{"formula": "trigonal GeSiCSn", "sg": "P3m1", "xc": "DFT (LDA)", "calculated band gap [eV]": 0.00}
{"formula": "orthorhombic IrNiSi2", "sg": "Pmm2", "case": "(110)-oriented surface, 6.7 Å thick film", "xc": "MACE-MPA-0 (machine-learned potential)", "specific surface energy [J m-2]": 1.17}
{"formula": "cubic CrAu3", "sg": "Pm-3m", "xc": "SevenNet-0 (machine-learned potential)", "speed of sound (longitudinal, polycrystalline) [km/s]": 2.863, "aggregate shear-wave velocity VS [km/s]": 0.499, "Debye temperature derived from elastic moduli [K]": 65.50}
{"formula": "trigonal Si2CGe", "sg": "P3m1", "case": "(11-20)-oriented surface, 3.4 Å thick film", "xc": "DFT-PBE", "remark": "doubtful: it includes the strain energy of another functional's geometry", "specific surface energy [J m-2]": 0.31}
{"formula": "Mo2S3Se", "sg": "Cm", "case": "sheet, 2 layers", "xc": "HSE06@PBE", "remark": "doubtful", "electron affinity χ [eV]": 4.27}
{"formula": "2H-SiC", "sg": "P63mc", "case": "(11-20) surface, 9.3 Å film, hydrogen-capped", "xc": "PBE0@PBE", "calculated band gap [eV]": 4.50, "measured": "bulk SiC (2H, P63mc): band gap = 3.2 eV"}
{"formula": "tetragonal TiTa2Ru3", "sg": "P4/mmm", "case": "(101)-oriented surface, 11.6 Å thick film", "xc": "DFT-PBEsol", "vacuum work function [eV]": 4.19}
{"formula": "monoclinic TaAsP", "sg": "Cm", "xc": "DFT-PBE", "formation enthalpy [eV per atom]": -0.59}
{"formula": "tetragonal Sr2ZrSnO6", "sg": "I4/m", "xc": "DFT-PBE", "remark": "doubtful", "direction-averaged hole mass mh (harmonic mean) [m_0]": 2.381}
{"formula": "BaZn2As2", "case": "(101) film, about 12 Å thick (on the ordered crystal's own axes)", "xc": "DFT-PBEsol", "ionization energy [eV]": 4.42}
{"formula": "alpha-cristobalite SiO2", "sg": "P41212", "case": "(001) surface, 7.1 Å film", "xc": "DFT (LDA)", "remark": "doubtful: it includes the strain energy of another functional's geometry", "specific surface energy [J m-2]": 2.18, "measured": "SiO2 (amorphous): mean surface energy = 0.26 J/m² (296 K, total surface energy (enthalpy), heat of solution)"}
{"formula": "alpha-cristobalite-like CO2", "sg": "P41212", "xc": "B3LYP", "calculated lowest direct bandgap [eV]": 9.328}
{"formula": "tetragonal Cs2SnBr2I4", "sg": "I4/mmm", "case": "Cl on the Br site, site fraction 1/8", "xc": "PET-OMat-S (machine-learned potential)", "substitutional energy [eV]": -0.42}
{"formula": "anatase titanium(IV) oxide", "case": "(110)-oriented surface, 5.4 Å thick film", "xc": "PET-OMat-S+D3(BJ) (machine-learned potential)", "specific surface energy [J m-2]": 1.24, "measured": "TiO2 (anatase, I41/amd): mean surface energy = 0.7 J/m²"}
{"formula": "hexagonal Ba4Nb2O9", "sg": "P63/m", "case": "neutral Ba vacancy (site 1 of 3), 30-atom cell, chemical potentials of the pure elements", "xc": "SevenNet-0 (machine-learned potential)", "E_form [eV]": 7.82}
{"formula": "trigonal lutetium(III) fluoride (LuF3)", "sg": "P-3c1", "case": "(0001)-oriented surface, 3.4 Å thick film", "xc": "DFT-PBEsol", "average nearest-neighbor distance [angstrom]": 2.232, "geometric slab thickness excluding atomic radii [angstrom]": 2.206, "closest atom–atom distance [angstrom]": 2.187}
{"formula": "monoclinic Sn4Ge3", "sg": "C2/m", "case": "(001)-oriented surface, 18.4 Å thick film", "xc": "DFT-PBEsol", "average nearest-neighbor distance [angstrom]": 2.845, "geometric slab thickness excluding atomic radii [angstrom]": 15.97, "closest atom–atom distance [angstrom]": 2.703}
{"formula": "FeB-type YNi", "sg": "Pnma", "case": "(001) surface, 8.1 Å film", "xc": "DFT-PBE", "remark": "doubtful: the k-mesh, or the interpolation on it, may be too coarse", "average DOS within approximately ±0.2 eV of the Fermi level [states/eV per atom]": 0.733}
{"formula": "AlB2-type molybdenum diboride", "xc": "DFT-PBEsol", "average DOS within approximately ±0.2 eV of the Fermi level [states/eV per atom]": 0.488, "avg. Fermi velocity vF [10⁵ m/s]": 6.478}
{"formula": "cubic Ru2FePb", "sg": "Fm-3m", "case": "(110)-oriented surface, 4.4 Å thick film", "xc": "DFT-PBEsol", "net magnetic moment μ [μB/atom]": 0.61}
{"formula": "tetragonal Co2GaSn", "sg": "P4/mmm", "case": "(110)-oriented surface, 6.4 Å thick film", "xc": "DFT-PBE", "vacuum work function [eV]": 4.54}
{"formula": "rhombohedral SbBiSeTe2", "sg": "R3m", "case": "2D slab, 3 ML", "xc": "r2SCAN+D3(BJ)", "average electron effective mass [m_0]": 0.10}
{"formula": "tetragonal Mg2SnSiN4", "sg": "I-4", "case": "neutral Mg vacancy (site 1 of 2), 32-atom cell, chemical potentials of the pure elements", "xc": "PET-OMat-S (machine-learned potential)", "E_form [eV]": 6.14}
{"formula": "monoclinic NbMo3S4Se4", "sg": "Pm", "case": "neutral antisite Nb on the Mo sublattice (next to 3 S and 3 Se), 24-atom supercell", "xc": "optB88-vdW", "average DOS within approximately ±0.4 eV of the Fermi level [states/eV per atom]": 0.356}